First-principles data

* hydrogen interstitial (H_i) in amorphous Sn-Zn oxide with Sn:Zn = 1:1, mean across samples: DD-PBE0 + transition-state theory with r2SCAN prefactors (remark: a learned potential made the glass; the activation energy is too high, to judge by measurements on In-Ga-Zn oxides) activation energy E_a for diffusion of the defect with charge +1 between 100 and 400 °C 1.18 eV
* interstitial H in amorphous In2O3 (in cells of 150 atoms), sample #2, 150 atoms: r2SCAN + transition-state theory (remark: a learned potential made the glass; the activation energy is too high, to judge by measurements on In-Ga-Zn oxides) activation energy E_a for diffusion of the defect with charge +1 between 100 and 400 °C 1.41 eV, log₁₀(D₀ / cm² s⁻¹) for charge state +1, 100–400 °C -1.7
* interstitial H in amorphous In-Sn oxide (In:Sn = 9:1), mean over samples: r2SCAN + transition-state theory (remark: a learned potential made the glass; the activation energy is too high, to judge by measurements on In-Ga-Zn oxides) activation energy E_a for diffusion of the defect with charge +1 between 100 and 400 °C 1.17 eV
* interstitial H in amorphous In-Si oxide (In:Si = 14:1), 152-atom sample no. 5: HSE06 + transition-state theory with r2SCAN prefactors (remark: a learned potential made the glass; the activation energy is too high, to judge by measurements on In-Ga-Zn oxides) activation energy E_a for diffusion of the defect with charge +1 between 100 and 400 °C 1.31 eV, log₁₀(D₀ / cm² s⁻¹) for charge state +1, 100–400 °C -1.7
* missing oxygen atom in amorphous Ga-Zn oxide with an Ga-to-Zn atomic ratio of 1:5, sample #6, 150 atoms: HSE06 + transition-state theory with r2SCAN prefactors (remark: a learned potential made the glass; not checked against measurements; corrected for the glass's own relaxation) activation energy E_a for diffusion of the defect with charge +2 between 100 and 400 °C 1.68 eV, log₁₀(D₀ / cm² s⁻¹) for charge state +2, 100–400 °C 0.9
* hydrogen interstitial (H_i) in amorphous Sn-Zn oxide with Sn:Zn = 1:2, sample #3, 154 atoms: HSE06 + transition-state theory with r2SCAN prefactors (remark: a learned potential made the glass; the activation energy is too high, to judge by measurements on In-Ga-Zn oxides) activation energy E_a for diffusion of the defect with charge +1 between 100 and 400 °C 1.17 eV, log₁₀(D₀ / cm² s⁻¹) for charge state +1, 100–400 °C -1.4